Crystal & Space group & Case & Functional & Remark & Result \\
\hline
GeLa$_{4}$Te$_{3}$ & Cmmm & germanium-site arsenic, 1 in 4 & r2SCAN+SOC & - & DOS within ~0.4 eV of E$_{F}$ 0.471 states/eV per atom \\
ordered HfSe$_{1.4}$Te$_{0.6}$ & Cm & neutral tellurium vacancy defect (site 1 of 3), 30-atom cell, from the pure elements & rVV10 & - & ΔE$_{f}$ 2.75 eV \\
TiFe4In & F-43m & Sc substituting for Ti, 1 in 4 & PBEsol & doubtful & DOS within ~0.4 eV of E$_{F}$ 0.800 states/eV per atom; spin polarization P close to the Fermi level -5.60 %; net magnetic moment of the simulation cell (spin only) 24.09 μB; max. atomic spin moment m$_{s}$ 1.732 μB \\
Co$_{7}$Ge & Pmm2 & - & r2SCAN+rVV10 & - & DOS within ~0.4 eV of E$_{F}$ 0.800 states/eV per atom; spin polarization P close to the Fermi level -63.21 %; max. atomic spin moment m$_{s}$ 1.905 μB \\
NaPrS$_{2}$ & R$\bar{3}$m & (11$\bar{2}$0)-oriented surface, 4.1 Å film & r2SCAN+rVV10 & - & total magnetic moment per atom 0.50 μB per atom \\
CoIrZnZr & F$\bar{4}$3m & (110)-oriented surface, 6.5 Å film & MS-PBEl & - & vacuum work function 4.21 eV \\
AlMoN$_{2}$Ta$_{2}$ & P2$_{1}$/m & neutral molybdenum vacancy defect, 24-atom cell, from the pure elements & r2SCAN & - & ΔE$_{f}$ 1.71 eV \\
AgBiNi$_{3}$Sn$_{2}$ & Cm & (010)-oriented surface, 6.3 Å film & HISS & - & vacuum work function 4.49 eV \\